Computed values

SiF4 adsorbed on a free monolayer of WSe2, coverage 0.66 per nm², intact by r2SCAN+rVV10 → smallest interatomic distance between non-bonded adsorbate Si and surface Se atoms 3.56 angstrom, largest Si-F bond length change upon adsorption 0.002 angstrom